Computed values

crystal  symmetry  method  permittivity at 633 nm (ε1)  permittivity at 633 nm (ε2)
BCa$_{2}$Ir$_{2}$Si$_{2}$  C2/m, monoclinic  r²SCAN  4.1  11
Ca$_{2}$MgSi$_{4}$Zn$_{3}$  P$\bar{4}$m2, tetragonal  r²SCAN  14  17
ErCo2B2  I4/mmm  r²SCAN  1.9  17
Au$_{9}$Mg$_{2}$  C2/m, monoclinic  r²SCAN  -16  7.2
Zr2Zn16Al  R3m  r²SCAN  6.6  29
GaIrRhY$_{2}$  Imm2, orthorhombic  r²SCAN  0.83  12
BaVN3  Cmcm  r²SCAN  4.7  15
Cu$_{4}$GaLa$_{2}$Zn$_{3}$  P$\bar{4}$m2, tetragonal  r²SCAN  -13  15
LaO$_{6}$RuSc  P312, trigonal  r²SCAN  7.7  2.2
PSeTi$_{2}$  R3m, rhombohedral  r²SCAN  -0.72  13
CFe$_{4}$Ga$_{2}$Mn$_{2}$  P4/mmm, tetragonal  r²SCAN  -2.2  21
CoSnZr  P$\bar{6}$2m, hexagonal  r²SCAN  14  29
Cu$_{3}$GaY$_{3}$  C2/m, monoclinic  r²SCAN  -8.9  13
LuSi  Cmcm  r²SCAN  8.8  12
AlCuY  P$\bar{6}$2m, hexagonal  r²SCAN  -0.70  18
Ge$_{4}$La$_{3}$Ru$_{2}$  C2/m, monoclinic  r²SCAN  3.6  15
SrRhPdSn2  I-4m2  r²SCAN  -2.3  8.0
Y2ZrAs3  I4/mmm  r²SCAN  7.9  8.2
Ga$_{3}$Pt$_{4}$SbSr$_{2}$  P$\bar{4}$m2, tetragonal  r²SCAN  -12  18
Ti4Rh3Pt2  C2/m  r²SCAN  7.2  28
LuMo$_{6}$Se$_{8}$  R$\bar{3}$, rhombohedral  r²SCAN  24  11
Ga$_{2}$InSn$_{4}$  Cmmm, orthorhombic  r²SCAN  -36  25
Ag$_{2}$AuCa$_{4}$In  R$\bar{3}$m, rhombohedral  r²SCAN  -6.4  4.2
BiSn$_{2}$Te$_{3}$Y$_{6}$  C2/m, monoclinic  r²SCAN+rVV10  6.7  11
BaFN$_{2}$  Pmmn, orthorhombic  r²SCAN  1.0  0.02
In$_{3}$Mg$_{3}$Sn$_{2}$  Pmmm, orthorhombic  r²SCAN  -27  23
CaLaPd$_{2}$Zn$_{2}$  P$\bar{3}$m1, trigonal  r²SCAN  -7.8  12
CrMo  Imma, orthorhombic  r²SCAN  4.3  47
La$_{3}$Sn$_{12}$Y  P4/mmm, tetragonal  r²SCAN  -16  24
GeHoSn  Cmcm, orthorhombic  r²SCAN  -2.0  18
Ca$_{2}$RuZn$_{2}$  Immm, orthorhombic  r²SCAN  -1.5  16
AuGaPt  Imm2, orthorhombic  r²SCAN  -5.8  19